hybrid DFT (HSE06) predicts that Mn on Mo's site beside an adatom of H in free-standing monolayer 2H-MoSe2 (remark: the same atoms are lower as another defect; such sites, shapes and spins missed their lab check) has a vertical height of H above the outermost atomic layer of the monolayer, charge state -2 of 1.18 angstrom and a H Bader charge, charge state -2 of -0.10 e.